- bare Ru(0001) slab, reaction [C2H3O2]* + HfCl4 → Cl* + [C2H3O2]HfCl3* at a full inhibitor layer of acetic acid (bound by AcOH → C2H3O2* + ½ H2; 7.6 per nm²), slab cell with a surface area of 1.57 nm²: optB88-vdW//r2SCAN+rVV10 (remark: not checked against measurements; a chelated product may be lower; a product has no bond to the surface, and might desorb) reaction energy to the adsorbed products, relative to the separated reactants -0.83 eV
- dissociation of adsorbed MoNCl into adsorbed MoCl and N on Mo/N-terminated β-Mo2N(001): r2SCAN+rVV10//rev-vdW-DF2 (remark: this method puts whole depositions too far uphill) ΔrE for separately adsorbed species 0.59 eV
- the reaction Ir(cyclo[CCHCHCHCH])(CO)2* → Ir(CO)2* + cyclo[CCHCHCHCH]* on Ir(211): r2SCAN+rVV10//rev-vdW-DF2 (remark: this method puts whole depositions too far uphill) ΔrE for separately adsorbed species -0.06 eV
- clean NiO(100), etch step HBr(g) → Br (on 1 Ni) + H (on 1 O) (HBr splitting its H-Br bond, starting over Ni and O), A = 1.38 nm² per surface cell: HSE06-D3(BJ)//r2SCAN+rVV10 (remark: not checked against measurements; no Hubbard U) E(product) − E(separated reactants) -1.53 eV
- the reaction Ti(NH3)Cl3* → Ti(NH3)Cl2* + Cl* on N/Ti-terminated TiN(100): optB88-vdW//rev-vdW-DF2 (remark: this method puts whole depositions too far uphill) ΔrE for separately adsorbed species 0.74 eV
- H elimination from cyclo[CH(CH2CH3)CH2CH2CH2CH2]* to give cyclo[C(CH2CH3)CH2CH2CH2CH2]* + H* on the Si-terminated (011) face of IrSi (b < a < c): r2SCAN+rVV10//rev-vdW-DF2 (remark: not checked against measurements) ΔrE for separately adsorbed species -0.60 eV
- reaction Mo((CH3)3CN)2Cl2* + B* → Mo((CH3)3CN)2Cl* + BCl* on Mo(110): rev-vdW-DF2 (remark: this method puts whole depositions too far uphill) ΔrE for separately adsorbed species 0.55 eV
- Si(111):H with one H per top Si, etch step (*Si)3SiF + H2O2(g) → (*Si)2SiF(OH) + *Si(OH) (H2O2 breaking the Si-Si back bond), A = 1.15 nm² per surface cell: HSE06-D3(BJ)//r2SCAN+rVV10 (remark: not checked against measurements) E(product) − E(separated reactants) -3.57 eV
- elementary step CH3CH(CH3)NCHCH3* + * → CH3CH(CH3)NCCH3* + H* on θ-CuAl2(001) with Al termination: rev-vdW-DF2 (remark: not checked against measurements) ΔrE for separately adsorbed species 0.77 eV
- reaction Ta((CH3)3CN)(N(CH3)2)3(NH2)* → Ta((CH3)3CN)(N(CH3)2)2(NH2)* + N(CH3)2* on N-terminated ε-TaN(10-11): optB88-vdW//rev-vdW-DF2 (remark: this method puts whole depositions too far uphill) ΔrE for separately adsorbed species -1.53 eV
- bare TiSi2(001) in the C54 phase, reaction HfCl4 → HfCl3* + Cl* at a full inhibitor layer of butylphosphonic acid (bound by BuPO3H2 → PC4H10O3* + H*; 3.8 per nm²), less one molecule per cell,, slab cell with a surface area of 1.57 nm²: rev-vdW-DF2//r2SCAN+rVV10 (remark: not checked against measurements; other bonds change too; the slab has a lower form) reaction energy to the adsorbed products, relative to the separated reactants -1.42 eV
- Re(0001) bearing 3.8 terrace F per nm², etch step *ReF + *F → ReF2(g) (the Re is an adatom, and takes F from the terrace), A = 1.05 nm² per surface cell: r2SCAN+rVV10 (remark: not checked against measurements) surface reaction energy before product desorption -0.16 eV, ΔEr to the lowest-energy adsorbed product found -0.28 eV